Simulation summary

Calculations on Ca$_{3}$MgSnTe$_{5}$ (R3m) with G0W0 from r2SCAN (with r2SCAN's spin-orbit coupling added) yield a theoretical G0W0+SOC direct band gap of 1.58 eV and a theoretical E$_{g}$,dir − E$_{g}$ (G0W0+SOC) of 0.41 eV.
With r2SCAN meta-GGA, we obtain for BaIrSi (P2$_{1}$3) an atomic volume of 24.4 Å^3/atom.
Calculations on MnFe3Co4 (Im-3m) with r2SCAN meta-GGA yield an average formation energy E$_{f}$ for a vacancy set of 2.25 eV.
With r2SCAN meta-GGA, we obtain for the (12$\bar{3}$2) surface of Ca$_{8}$Ga$_{12}$O$_{25}$(O$_{2}$) (R3m) (remark: may be polar) a surface energy per unit area of 1.40 J/m2.
With r2SCAN meta-GGA, we obtain for Sc17RuTaMo2O36 (#1) an atomic volume of 11.3 Å^3/atom.
Calculations on Na$_{3}$VSe$_{4}$ (I$\bar{4}$2d) with r2SCAN+rVV10 yield a shear modulus of 11 GPa and a modulus of elasticity of 30 GPa.
Calculations on the (110) surface of Sr3Mg3Sb4 (I-43d) with r2SCAN meta-GGA yield a VBM depth below vacuum of 3.15 eV.
With r2SCAN meta-GGA, we obtain for InGaO$_{3}$ (R$\bar{3}$) a total magnetic moment per atom of 0.00 μB per atom.
Calculations on Y$_{2}$NH$_{3}$ (I$\bar{4}$2d) with r2SCAN meta-GGA yield a shear modulus of 56 GPa and a modulus of elasticity of 138 GPa.
With HSE06 hybrid DFT, we obtain for TeO$_{2}$F$_{2}$ (P2$_{1}$/c) a theoretical minimum direct energy gap of 4.18 eV and a bandgap calculated with spin–orbit coupling (SOC) of 4.15 eV.
Calculations on HfAuIn (P$\bar{6}$2m) with r2SCAN meta-GGA yield a ΔE$_{f}$ of -0.39 eV per atom.
With r2SCAN meta-GGA, we obtain for Ta$_{6}$S(100) surface (C2/c) a work function Φ of 3.82 eV.
Calculations on La3CoSi3I (R3m) with r2SCAN meta-GGA yield a ΔE$_{f}$ of -0.88 eV per atom.
Calculations on CaMg3Rh7P6 (R-3m) with r2SCAN meta-GGA yield a shear modulus of 80 GPa and a modulus of elasticity of 204 GPa.
Calculations on LiCu$_{2}$BeAlTe$_{4}$ (Pnma) with r2SCAN meta-GGA yield an atomic volume of 24.0 Å^3/atom.
With r2SCAN meta-GGA, we obtain for KTi3Nb2N6 (P-3m1, no. 164) an atomic volume of 11.0 Å^3/atom.
Calculations on CaMgAl$_{2}$Si$_{2}$N$_{6}$(120) surface (P1) with r2SCAN meta-GGA yield a surface energy per unit area of 1.96 J/m2.
Calculations on SmCoGe$_{2}$ (Cmcm) with r2SCAN meta-GGA (remark: 4f moments left out; the magnetic order is undecided) yield a total magnetic moment per atom of 0.20 μB per atom.
Calculations on Be2AsBr (I-42d, no. 122) with r2SCAN meta-GGA yield a shear modulus of 26 GPa and a modulus of elasticity of 66 GPa.
With r2SCAN meta-GGA, we obtain for NaCoTiO$_{4}$(010) surface (Pmmn) (different surface termination, without spin polarization) (remark: may be polar) a surface energy per unit area of 1.35 J/m2.
With r2SCAN+rVV10, we obtain for InGaSeS (R3m) a shear modulus of 19 GPa and a modulus of elasticity of 47 GPa.
Calculations on Ba$_{4}$Hf$_{2}$C$_{2}$O$_{7}$ (P4/nmm) with r2SCAN meta-GGA yield a ρ$_{calc}$ of 6.49 g cm⁻³, an E$_{hull}$ (compound itself excluded from the hull) of 54 meV atom⁻¹ and a crystal binding energy relative to isolated atoms of 6.53 eV per atom.
With r2SCAN meta-GGA, we obtain for LaY3Hf3N8 (Cmc21) a bulk modulus K of 184 GPa.
Calculations on TlPa3O8 (R-3m) with DFT (PBEsol) yield a ΔE$_{f}$ of -3.22 eV per atom.